Simulation summary

DFT (PBE) run on Cs2AgSbI6 (caesium silver antimony iodide) (P4/mmm), -2.25% uniaxial strain along [110], other dimensions held finished: total energy per atom referenced to zero strain = 2.229 meV/atom, uniaxial stress σ (positive in tension) = -0.708 GPa
hybrid DFT (HSE06) run on Bi2O2S (I4/mmm) finished: calculated band-gap energy = 1.51 eV
DFT-LDA run on TiSnS2Se2, sheet finished: mean nearest-neighbour (NN) spacing = 2.468 Å, vertical distance between the top and bottom atoms = 3.072 Å, a-axis lattice constant = 3.484 Å, lattice parameter b = 6.348 Å, average nearest-neighbor distance at the 6-coordinate Ti site = 2.482 Å
GLLB-SC run on K2NiF4-type distrontium stannate (I4/mmm), +2% biaxial strain in the (001) plane finished: hole effective mass mh* harmonically averaged over directions = 1.947 m₀